formula	symmetry	method	result
MgGa2S3Te	P1	PET-OMat-S (machine-learned potential)	bulk modulus B0 35 GPa
RbCuSe	I4/mmm, tetragonal	r2SCAN+D3(BJ)-ATM	V/N 35.4 A^3/atom